compound & space group & system & functional & remark & result \\
\hline
Si & - & nearest-neighbor Cᵢ–Ge(Si) pair, charge 0, Cs symmetry, local vibrational mode: the highest of 2 & RPBE at r2SCAN's lattice & - & harmonic vibrational frequency (64-site supercell, single k-point) 966 1/cm \\
alpha-quartz SiO2 & P3221 & Mg on Si's site next to interstitial H, charge -1, C1 symmetry, local vibrational mode: the highest of 3, mainly a stretch of O-H & RPBE at r2SCAN's lattice & - & harmonic vibrational frequency (72-site supercell, single k-point) 3548 1/cm \\
cubic diamond (C) & - & nearest-neighbor Hᵢ–Mg(C) pair, charge +1, Cs but nearly C3v symmetry, local vibrational mode: the only one, mainly a stretch of C-H & HSE06 at r2SCAN's lattice & rough, as the stretch pulls hard on its neighbours & wave number within the harmonic approximation 4128 1/cm \\
β-Si3N4(0001) with 6.0 NH2 and 6.0 NH per nm² & - & band of the bend of NH bonded to Mo and N (mixed with the rock of NH2 bonded to N; the higher in wavenumber of 2 such; one mode per cell) at the reacting site after the step N-MoF5* + N2H4 → N-MoF4(NHNH2)* + HF (earlier: MoF6 binds at N-H and loses F as HF; one surface proton had also moved), 1.5 nm² cell & PBEsol & such values missed their lab check in r2SCAN+rVV10; the product may have lower forms & wave number (harmonic) 1416 1/cm \\
wurtzite AlN & P63mc & O on N's site next to interstitial H, charge 0, Cs symmetry, local vibrational mode: the highest of 3 & RPBE at r2SCAN's lattice & - & wave number within the harmonic approximation 1891 1/cm \\
zinc-blende SiGe & F-43m & interstitial B, an ordered alloy, charge +1, C3v symmetry, local vibrational mode: the 2nd highest of 3 found about its light atoms, mostly of atoms other than the defect's B, in a phonon gap & PBEsol at r2SCAN's lattice & its lab check passed, but had no case like this; the structure may be metastable in r2SCAN; further local modes may be missing & harmonic vibrational frequency (64-site supercell, single k-point) 265 1/cm \\
hydroxylated m-HfO₂(1̄11) surface (OH coverage: 2.3 nm⁻² terminal, 2.3 nm⁻² bridging) & - & band of the umbrella of CH3 bonded to C (one mode per cell) at the reacting site after the step O-H* + ZnEt2 → O-ZnEt* + C2H6, A_cell = 1.3 nm² & r2SCAN+rVV10 & such values missed their lab check in r2SCAN+rVV10; the product may have lower forms & wave number (harmonic) 1373 1/cm \\
clean Si0.75Ge0.25(001)-2×1 & - & band of the wag of SiH2 bonded to Si (mixed with the wag of H bonded to two Si; one mode per cell) at the reacting site after the step Si2H6(g) → Si2H5* + H* (at the two atoms of one dimer (bare Si and bare Si)), A_cell = 2.4 nm² & PBEsol & the product may have lower forms & wave number (harmonic) 754 1/cm \\